Computed values

formula & space group & theory & field gradient Vzz (Fe) [×10²¹ V/m²] & field gradient's asymmetry (Fe) & field gradient Vzz (Pd) [×10²¹ V/m²] & field gradient's asymmetry (Pd) & quadrupole coupling size (Pd) [MHz] & highest NQR line (Pd) [MHz] \\
\hline
Fe2 Ge4 La3 Pd2 & #71 & DFT-r2SCAN & 0.72 & 0.27 & 18.4 & 0.02 & 293 & 88.0 \\